We ran r2SCAN meta-GGA on YZr₂As₃ (Immm, orthorhombic) and found that its Y-4d N(E_F) per eV per Y atom is 0.29, its Zr-4d N(E_F) per eV per Zr atom is 0.75, its As-4s N(E_F) per eV per As atom is 0.006 and its As-4p N(E_F) per eV per As atom is 0.11. When Ti₂RhAl₃ (P6₃/mmc, hexagonal) is calculated with r2SCAN meta-GGA, the Ti-3d N(E_F) per eV per Ti atom is 0.71, the Rh-4d N(E_F) per eV per Rh atom is 0.42 and the Al-3p N(E_F) per eV per Al atom is 0.20. We ran r2SCAN meta-GGA on LaCu₂AsN (Cmcm, orthorhombic) and found that its La-5d N(E_F) per eV per La atom is 0.079, its La-4f N(E_F) per eV per La atom is 0.075, its Cu-3d N(E_F) per eV per Cu atom is 0.23, its As-4s N(E_F) per eV per As atom is 0.025, its As-4p N(E_F) per eV per As atom is 0.56 and its N-2p N(E_F) per eV per N atom is 0.26. When Ca₂Pt₃CuGa₄ (P4̄m2, tetragonal) is calculated with r2SCAN meta-GGA, the Ca-3d N(E_F) per eV per Ca atom is 0.40, the Pt-5d N(E_F) per eV per Pt atom is 0.30, the Cu-3d N(E_F) per eV per Cu atom is 0.12, the Ga-4s N(E_F) per eV per Ga atom is 0.068 and the Ga-4p N(E_F) per eV per Ga atom is 0.51. When La8Si5Bi (I-4) is calculated with r2SCAN meta-GGA, the La-5d N(E_F) per eV per La atom is 0.90, the La-4f N(E_F) per eV per La atom is 0.064, the Si-3p N(E_F) per eV per Si atom is 0.10, the Bi-6s N(E_F) per eV per Bi atom is 0.006 and the Bi-6p N(E_F) per eV per Bi atom is 0.069. When ReCl₅ (P2₁/c, monoclinic) is calculated with r²SCAN+rVV10, the Re-5d N(E_F) per eV per Re atom is 1.43 and the Cl-3p N(E_F) per eV per Cl atom is 0.29. We ran r2SCAN meta-GGA on LaRuAsO (P4/nmm, tetragonal) and found that its La-5d N(E_F) per eV per La atom is 0.059, its La-4f N(E_F) per eV per La atom is 0.013, its Ru-4d N(E_F) per eV per Ru atom is 0.62, its As-4s N(E_F) per eV per As atom is 0.003, its As-4p N(E_F) per eV per As atom is 0.12 and its O-2p N(E_F) per eV per O atom is 0.011. When Ti₂FeIr₂CuIn₂ (P4̄m2, tetragonal) is calculated with r2SCAN meta-GGA, the Ti-3d N(E_F) per eV per Ti atom is 0.66, the Fe-3d N(E_F) per eV per Fe atom is 1.02, the Ir-5d N(E_F) per eV per Ir atom is 0.43, the Cu-3d N(E_F) per eV per Cu atom is 0.15, the In-5s N(E_F) per eV per In atom is 0.033 and the In-5p N(E_F) per eV per In atom is 0.29.